First-principles data

[r²SCAN+rVV10] K2GeTeS2 (space group C2/m): computed lowest direct bandgap including spin-orbit interaction = 1.70 eV
[r2SCAN] AuSe2Y (space group Ama2): computed lowest direct bandgap including spin-orbit interaction = 1.24 eV
[r²SCAN+rVV10] LaYH2I4 (space group P-6m2): computed lowest direct bandgap including spin-orbit interaction = 2.87 eV
[r²SCAN+rVV10] ZrGeTe3Se (space group Cmc21): computed lowest direct bandgap including spin-orbit interaction = 0.63 eV